Sc₄HfAl₂ (No. 166)
functional: HSE06
density of states within about 0.2 eV of the Fermi level: 0.661 states/eV per atom

α-titanium trichloride, 2D sheet, 1 layer thick
functional: LDA
magnetic moment: 0.25 μB/atom